DFT results

* rhombohedral Co-Ag compound CoAg in R-3m, no. 166, FM state: PBEsol magnetization M 0.85 μB/atom